formula & space group & case & method & remark & result \\
\hline
CH$_{3}$CO* → CH$_{3}$C* + O* on Rh(111) & - & - & harmonic transition-state theory on rev-vdW-DF2 & this method missed its lab check on barriers & log10 of the forward rate constant in s⁻¹ (200 °C) -1.0; log10 of the forward rate constant in s⁻¹ (300 °C) 1.3; log10 of the forward rate constant in s⁻¹ (400 °C) 3.0; log10 of the backward rate constant in s⁻¹ (300 °C, per site at unit coverages) -1.6 \\
Σ43 (335)[1-10] symmetric tilt grain boundary in fcc Au & - & - & DFT (PBEsol) & not checked against measurements; a lower structure may exist; the work of separation may be too high; may not be converged & work of separation 1.81 J/m² \\
adsorbed layer of N atoms on Ru(10$\bar{1}$5) & - & 1.35 nm² of surface per periodic cell & rev-vdW-DF2 & - & work function (0.7 per nm²) 4.96 eV; mean Bader charge per adsorbate (0.7 per nm²) -0.88 e; work function (3.0 per nm²) 5.33 eV; mean Bader charge per adsorbate (3.0 per nm²) -0.87 e; work function (5.9 per nm²) 5.65 eV; mean Bader charge per adsorbate (5.9 per nm²) -0.85 e \\
WCoB & Pnma & r2SCAN-relaxed structure, b < a < c & r2SCAN meta-GGA & - & mean Fermi velocity 2.94 ×10⁵ m/s \\
indium zinc oxide (amorphous, 1 In per 5 Zn) & - & O atom (bonded to 1 In and 3 Zn; 3.87 Å from the defect) at an O vacancy (charge +2; the missing O was bonded to 4 Zn; nearest metals Zn at 1.9 Å, Zn at 2.3 Å, Zn at 2.3 Å, Zn at 2.6 Å and Zn at 3.1 Å) & LAK on r2SCAN geometries & such values missed their lab check; a learned potential made the glass & quadrupole coupling C_Q of ¹⁷O 1.84 MHz \\
BN & F$\bar{4}$3m & As incorporated on the N sublattice (AsN), q = +2 & r2SCAN + T-matrix & not checked against measurements; the defect's scattering is probably a little low; a weak resonance can come from the cell's size; rough, as its electronic state depends on the k-points; the force constants are rough & resonant phonon-scattering frequency 6.6 THz \\
InGaZnO$_{4}$ & P2/m & missing In atom (VIn), Ga and Zn ordered in rows, charge -2, spin 1/2, on the In site with 6 O at a mean 2.19 Å, about Cs symmetry, nucleus: Zn with 5 O at 1.96 to 2.21 Å, 2.02 Å from the atom with the most spin & HSE06 hybrid DFT & the isotropic part lacks core polarization & principal ⁶⁷Zn hyperfine value (smallest in size) -13.5 MHz; principal ⁶⁷Zn hyperfine value (middle in size) -19.1 MHz; principal ⁶⁷Zn hyperfine value (largest in size) -19.4 MHz \\
α-quartz SiO$_{2}$ & P3$_{2}$21 & As incorporated on the O sublattice (AsO), spin magnetic moments of 0 and 1 μB in charge states +1 and 0, respectively & r2SCAN meta-GGA & the spin is unsure; a lower state was found; this method missed its lab check & transition level above valence band (+1/0) 1.66 eV; transition level below conduction band (+1/0) 4.94 eV \\
amorphous In-Ga-Zn oxide (In:Ga:Zn = 1:1:2) & - & O atom (bonded to 1 In and 3 Zn; 2.74 Å from the defect) at interstitial H (charge +1; as a hydroxyl; nearest metals Zn at 2.5 Å, Zn at 2.6 Å, Zn at 2.6 Å, Zn at 2.9 Å and Zn at 3.0 Å) & r2SCAN meta-GGA & not checked against measurements; a learned potential made the glass; includes a lasting rearrangement of the glass; without the cell's charged background, about 0.2 eV higher per unit of positive charge; with the core hole its sign may differ & initial-state O 1s binding-energy shift (relative to its element's mean in the defect-free film) -0.22 eV; initial-state O 1s binding-energy shift (relative to the same atom without the defect) 0.15 eV \\
Si & Fd-3m & recoiling Si atom, bonded to 4 Si, 144-atom cell at 0 K, kicked along [-1 0.19 0], 47° from pointing at a bonded neighbour, on a line that passes 1.5 Å from the Si atom 4.3 Å ahead, one trajectory after a recoil of 22.6 eV & PBEsol on r2SCAN geometries & not checked against measurements & potential energy over the perfect crystal's (at the trajectory's highest frame) 16.95 eV \\
Mo in place of one Al atom 4.0 Å below the Al-terminated Al3Ta(110) surface & - & - & rev-vdW-DF2 & - & height of Mo above the clean surface's top atoms -3.89 Å; displacement of Mo from the lattice site 0.07 Å; distance from Mo to the nearest Ta 2.70 Å; distance from Mo to the nearest Al 2.82 Å; Bader charge of Mo -0.73 e; largest displacement of a host atom 0.07 Å \\
subsurface interstitial F under the W(110) surface & - & 1.8 F atoms/nm², most stable site 2.15 to 4.3 Å deep & BEEF-vdW on rescaled rev-vdW-DF2 geometries & the same calculation in rev-vdW-DF2 missed its lab check on pure metals & absorption energy (F taken from gaseous HF minus ½ H2, negative if exothermic) 5.44 eV; energy relative to F on the surface 6.61 eV \\
gas-phase reaction HfCl4 + HOSiH2OSiH2OH → Hf(OSiH2OSiH2OH)Cl3 + HCl & - & path: direct proton transfer from the second OH; second reactant: a molecular model of a pair of neighbouring silanols; surface modeled: silica & CCSD(T)//ωB97X-D3(BJ) & not checked against measurements; the saddle lies below the separated products; its basis overbinds saddles with such heavy atoms, so the barrier is probably too low & activation enthalpy at 298 K (from separated reactants, singlet path) -70.7 kJ/mol \\
a single Rh adatom on bare WC(0001), ending in W & - & - & RPBE & the same calculation in r2SCAN+rVV10 missed its lab check on barriers & hopping diffusion barrier in the easiest direction 0.639 eV \\
gas-phase reaction LaCp2H → LaCp2 + H & - & - & a collision-limit estimate on CCSD(T)//PBE0-D3(BJ) & not checked against measurements; a large T1 diagnostic & log10 of an upper bound on the high-pressure rate constant in s⁻¹ (200 °C) -17.1; log10 of an upper bound on the high-pressure rate constant in s⁻¹ (300 °C) -11.4; log10 of an upper bound on the high-pressure rate constant in s⁻¹ (400 °C) -7.4 \\
amorphous HfO$_{2}$ with 6.7 OH/nm² & - & reaction CH3O3S* + H* → MeSO3H at a full inhibitor layer of methanesulfonic acid (bound by MeSO3H + OH* → CH3SO3* + H2O; 4.2 per nm²), cell footprint 1.19 nm² & transition-state theory on optB88-vdW//r2SCAN+rVV10 & r2SCAN+rVV10 missed its lab check on layers' densities and losses; a higher saddle may lie on the way; one patch of a glass that a learned potential made & Arrhenius activation energy of the forward reaction (250 °C) 1.14 eV; log10 of the rate constant of the forward reaction in s⁻¹ (250 °C) 3.1 \\